compound & space group & case & theory & remark & substitution energy [eV] \\
\hline
tetragonal SnS2 & I4_1/amd, No. 141 & point defect Rh(Sn), 1 in 8 & WC & doubtful: it includes the strain energy of another functional's geometry & 0.21 \\
hexagonal HfZrNbN3 & P-6m2, No. 187 & point defect W(Hf), 1 in 8 & r2SCAN+SOC & doubtful: it includes the strain energy of another functional's geometry & 3.45 \\
tetragonal Zr2PtAu3 & P4mm, No. 99 & point defect Mo(Zr) (next to 6 Au and 4 Pt), 1 in 8 & PET-OMat-S (machine-learned potential) & - & 3.13 \\
tetragonal CuGa3As2Se2 & P-4m2, No. 115 & point defect S(As), 1 in 8 & AM05 & doubtful: it includes the strain energy of another functional's geometry & 0.30 \\
Li2InGaS4 & I-4 & Ge substituting for In, 1 in 4 & DFT (r2SCAN) & - & 2.12 \\
4H-SiC & P63mc & Zn substituting for Si (site 2 of 2), 1 in 16 & DFT-LDA & doubtful: it includes the strain energy of another functional's geometry & 4.46 \\
2H-NbS2 & P6_3/mmc, No. 194 & point defect Rh(Nb), 1 in 8 & PET-OMat-S (machine-learned potential) & doubtful: it includes the strain energy of another functional's geometry & 2.06 \\
antiperovskite Ni3InN & - & point defect Cd(In), 1 in 8 & DFT-LDA & doubtful: it includes the strain energy of another functional's geometry & -0.05 \\